Calculated properties

When ThAl3 in P63/mmc, no. 194 is calculated with r²SCAN, the density is 6.13 g/cm³, the energy above competing phases is -35 meV/atom, the cohesive energy is 4.61 eV/atom and the states at Fermi level is 0.55 per eV per atom. When ThAl3 (P63/mmc) is measured, the density is 6.14 g/cm³ (hexagonal, powder, experimental density; X-ray density is identical).
We ran r2SCAN+rVV10 on PbYCl5 in Cc, no. 9 and found that its volume is 24 Å³/atom.
We ran GGA-PBE on Ta2OsIrSi2 in Pmc21 and found that its energy of formation is -0.7 eV/atom.
When monoclinic Gd2O3 in C2/m, no. 12 is calculated with r²SCAN, the density is 8.32 g/cm³, the energy above competing phases is 21 meV/atom and the cohesive energy is 7.01 eV/atom. Measurements on it find a density of 8.298 g/cm³ (monoclinic).
When Rb2MgZnP2 in Pmmn, no. 59 is calculated with GGA-PBE, the computed least direct gap is 0.68 eV.
We ran r²SCAN on Ce4B7C9 in Pmm2 and found that its computed band gap is 0.0 eV.
We ran HSE06 with spin-orbit coupling on SrLu2O4 in Cmcm, no. 63 and found that its band gap with spin-orbit coupling in HSE06 is 4.70 eV, its spin splitting at the valence edge in HSE06 is 0.000 meV, its Rashba coefficient of the valence edge in HSE06 is 0.00 eV Å, its spin splitting at the conduction edge in HSE06 is 0.000 meV, its Rashba coefficient of the conduction edge in HSE06 is 0.00 eV Å and its valley splitting of the valence edge in HSE06 is 0.000 meV.
We ran r²SCAN on CaNiAs in P-6m2, no. 187 and found that its density is 4.98 g/cm³, its energy above competing phases is -18 meV/atom, its cohesive energy is 4.11 eV/atom and its states at Fermi level is 0.56 per eV per atom.